crystal & space group & case & theory & remark & result & experiment \\
\hline
aluminum nitride (AlN) & - & film, in (0001) orientation,, thickness ≈ 15 Å, Ga substituted for the outermost Al & PBE & - & mean nearest-neighbor separation 1.914 Å; vertical distance between the top and bottom atoms 12.83 Å; separation between a replacement atom and the closest atom in the rest of the thin film 1.914 Å & - \\
boron nitride (BN) & - & film, in (110) orientation,, approximately 9 Å thick & r²SCAN & - & theoretical E$_g$ (direct) 3.333 eV & - \\
B1 aluminum arsenide & - & - & PET-MAD-S 1.6 (machine-learned potential) & - & Hill-averaged shear modulus G$_H$ 50.37 GPa; Young's modulus (Voigt–Reuss–Hill average) 126.7 GPa; elastic tensor component C$_{11}$ 172.8 GPa; elastic tensor component C$_{12}$ 44.08 GPa; elastic tensor component C$_{44}$ 42.72 GPa & AlAs (F-43m): shear modulus = 42.4 GPa, Young's modulus = 116 GPa \\
theta-alumina & C2/m & neutral Al vacancy defect (Vac$_{Al}$) (6-fold site), supercell of 30 atoms & PBEsol & - & average outward breathing displacement of the defect's nearest neighbours 0.209 Å; maximum host-atom displacement 0.378 Å & - \\
sodium cobalt chloride NaCoCl$_3$ & Cmcm & - & LDA & - & maximum atom-resolved spin moment 2.381 μB & - \\
Zn-Ti-Ir compound ZnTiIr$_2$ & Fm-3m & - & AM05 & - & electronic density of states near the Fermi level (within about 0.4 eV) 0.137 states/eV per atom & - \\
PdTiMoS6 & Cm & - & r2SCAN+D3(BJ) & - & electronic density of states near the Fermi level (within about 0.4 eV) 0.210 states/eV per atom & - \\
FeSe & - & As substituting for Se in a sheet, 5.56% As & PBE & doubtful & electronic density of states near the Fermi level (within about 0.4 eV) 0.794 states/eV per atom & - \\
ordered Hf$_{0.5}$Zr$_{0.5}$O$_2$ & Cmmm & - & PBEsol & - & heat of formation -3.6 eV per atom & - \\
cadmium metaarsenate (CdAs$_2$O$_6$) & P-31m & - & SevenNet-l3i5+D3(BJ) (machine-learned potential) & - & heat of formation -1.3 eV per atom & - \\
gallium(II) sulfide (GaS) & - & neutral Ga vacancy defect (Vac$_{Ga}$) in a sheet, supercell of 36 atoms, under gallium-rich conditions & PBE & - & energy of formation 3.5 eV & - \\
Co4SiGe & P21/m & (010) surface, 3.7 Å film & PBEsol & doubtful & total magnetic moment per atom 0.8 Bohr magnetons per atom & - \\
YNi2Pt3 & Cmmm & - & r²SCAN & - & total magnetic moment per atom 0.2 Bohr magnetons per atom & - \\
cupric oxide (CuO) & P4$_2$/mmc & N dopant on an O site (N$_{O}$), 1 out of 16 & PBEsol & - & lattice constant a 2.895 Å; cell length c 5.093 Å; avg. dopant–NN distance (4 neighbors) 1.889 Å; change in average atomic volume -0.361 % & - \\
ordered LiBa$_{0.5}$Sr$_{0.5}$B$_3$S$_6$ & P1 & - & PBE+D3 & - & m$_h$* (harmonic average over directions) 2.169 m0; energy relative to the composition-weighted average of LiBaB$_3$S$_6$ and LiSrB$_3$S$_6$ in their Cc forms 0.692 meV/atom & - \\
molybdenum monoarsenide (MoAs) & - & film, in (001) orientation,, thickness ≈ 10 Å, Ta substituted for the outermost Mo & PBE & - & vacuum work function 3.5 eV & - \\
Si3Ge3N8 & Pm & - & PBE+D3(BJ) & doubtful: it includes the strain energy of another functional's geometry & energy relative to the composition-weighted average of Si$_3$N$_4$ and Ge$_3$N$_4$ in their P63/m forms 15.40 meV/atom & - \\
niobium molybdenum rhenium sulfide NbMoReS$_6$ & Cm & nanosheet, 3-layer-thick film & PBE & doubtful & electron affinity (EA) 4.6 eV & - \\
cobalt magnesium zinc oxide CoMg$_3$ZnO$_5$ & Imm2 & - & MACE-MPA-0 (machine-learned potential) & - & bulk modulus 151 GPa & - \\
ordered W$_{0.5}$Mo$_{0.5}$Se$_2$ & Pmmn & - & PBE+D3(BJ) & doubtful & electron effective mass 0.75 m0 & - \\
Bi2P2Te2S & P2/m & - & r²SCAN & - & electronic density of states near the Fermi level (within about 0.4 eV) 0.349 states/eV per atom & - \\
Li9P2N & R-3m & - & PBEsol & - & static ε$_r$ 11 & - \\
ordered AlP$_{0.75}$As$_{0.25}$ & I2$_1$2$_1$2$_1$ & - & PBE+rVV10L & doubtful: it includes the strain energy of another functional's geometry & heat of formation -0.6 eV per atom & - \\
Ti-Rh compound TiRh & P-6m2 & (11-20) facet, 10.0 Å thick & PBEsol & - & surface energy γ 1.9 J/m2 & - \\